Calculated properties

crystal & case & method & remark & result \\
\hline
rock-salt TiN(001) barrier layer of 4 atomic planes between fcc Al(111) leads & listed from the bottom up, matched at 12:10:12 surface cells, strained by up to 3.7%, close-packed rows parallel, the two leads aligned & LAK + Landauer transport & the same calculation in r2SCAN missed its lab check on sharp joins of pure metals; an idealized interface & area-normalized resistance 1.79 fΩ m²; electron reflection coefficient R (mean) 70.5 %; Landauer conductance per unit area 0.3934 ×10¹⁵ S/m² \\
asymmetric 38.8° grain boundary (-8 -11 10)/(16 -5 -2) (Σ95) in fcc Cu & - & r2SCAN + Landauer transport & this method missed its lab check & area-normalized resistance 0.205 fΩ m²; electron reflection coefficient R (mean), ($\bar{8}$ $\bar{1}$1 10) side incidence 17.7 %; electron reflection coefficient R (mean), (16 $\bar{5}$ $\bar{2}$) side incidence 19.9 %; Landauer conductance per unit area 0.9168 ×10¹⁵ S/m² \\